r²SCAN+rVV10 predicts that the etch step *Ru + *F → RuF(g) (the Ru is an adatom, and takes F from the terrace) on Ru(0001) with its terrace covered by 1.0 F per nm² (1.01 nm² slab cell) (remark: the saddle may be that of another motion) has a Bader charge of the reacting F atom at the transition state of -0.66 e. r²SCAN+rVV10 predicts that the ligand transfer F* + AlCl2(CH3) → Cl* + AlFCl(CH3), which hands Cl to a top Ga atom (originally bonded to 3 F and 2 O) on fluorinated β-Ga2O3 (010) surface with an F coverage of 11.6 nm⁻² (1.37 nm² slab cell) (remark: the surface is metastable, as it has a lower form) has a Bader charge of the reacting F atom at the transition state of -0.83 e, a Bader charge of the reacting Al atom at the transition state of 2.47 e and a Bader charge of the reacting Cl atom at the transition state of -0.63 e. r²SCAN+rVV10 gives the etch step *NbOF + *F → NbOF2(g) (the Nb is an adatom, and takes F from the terrace) on Nb(110) with its terrace covered by 3.3 F per nm² (1.23 nm² slab cell) (remark: its electronic state is in doubt) a Bader charge of the reacting F atom at the transition state of -0.80 e. r²SCAN+rVV10 gives the ligand transfer F* + Al(CH3)3 → CH3* + AlF(CH3)2, which hands CH3 to a top La atom (originally bonded to 9 F) on LaF3(0001) (1.33 nm² cell) a Bader charge of the reacting F atom at the transition state of -0.89 e, a Bader charge of the reacting Al atom at the transition state of 2.42 e and a Bader charge of the reacting C atom at the transition state of -0.44 e. r²SCAN+rVV10 gives the etch step *MoO2F + *F → MoO2F2(g) (the Mo is an adatom, and takes F from the terrace) on Mo(110) with its terrace covered by 8.0 F per nm² (1.12 nm² slab cell) (remark: the saddle covers only part of the step; the saddle may be that of another motion) a Bader charge of the reacting F atom at the transition state of -0.67 e. r²SCAN+rVV10 predicts that the ligand transfer F* + GaCl3 → Cl* + GaFCl2, which hands Cl to a top Zn atom (originally bonded to 4 F and 1 O) on fluorinated wz-ZnO(10-10), 11.9 F nm⁻² (1.34 nm² slab cell) (remark: the surface is metastable, as it has a lower form) has a Bader charge of the reacting F atom at the transition state of -0.78 e, a Bader charge of the reacting Ga atom at the transition state of 1.82 e and a Bader charge of the reacting Cl atom at the transition state of -0.57 e. r²SCAN+rVV10 predicts that the ligand transfer F* + AlCl(CH3)2 → CH3* + AlFCl(CH3), which hands CH3 to a top Al atom (originally bonded to 5 F) on α-AlF3(01-12) at its fivefold site (1.92 nm² cell) (remark: the saddle may be that of another motion) has a Bader charge of the reacting F atom at the transition state of -0.91 e and a Bader charge of the reacting C atom at the transition state of -0.68 e.